Simulation summary

Experimentally, NiSi (Pnma) has a formation enthalpy of -20.6 kcal/mol (298 K). With WC, we obtain for B20 NiSi (P213) (remark: doubtful: it includes the strain energy of another functional's geometry) a formation enthalpy of -0.49 eV atom⁻¹.
Calculations on SnGe₂O₆ (C2) with rigid-ion Morse (force field) yield a volume of 18.1 Å3/atom.
With PET-OMAD-S (machine-learned potential), we obtain for ordered MgS₀.₅Se₀.₅(112̄0) (R3m) (film thickness 6.1 Å) a surface formation energy of 0.56 J/m^2.
Calculations on MgZnSn4O10 (Amm2) with DFT-PBEsol yield a Hill-averaged shear modulus G_H of 56.74 GPa, a Young's modulus (Voigt–Reuss–Hill average) of 150.7 GPa and a Poisson's ratio (Voigt–Reuss–Hill average) of 0.328.
Calculations on sodium lanthanum oxide (R3̄m) with PET-OMat-S (machine-learned potential) yield a volume of 16.5 Å3/atom.
Calculations on the (001) surface of Co2Cu3 (Immm) (18.9 Å film) with DFT (LDA) yield a net spin moment of 0.61 μB per atom.
With DFT (r2SCAN), we obtain for a two-dimensional structure of magnesium indium selenide (R3̄m) (number of layers: 2) a calculated E_g (direct) of 1.044 eV.
Calculations on Hf_Sc (site 1 of 3) in AlSc₅N₆ (C2/m) (substituted fraction x = 1/15) with DFT (LDA) (remark: doubtful) yield a substitution energy E_sub of -0.65 eV.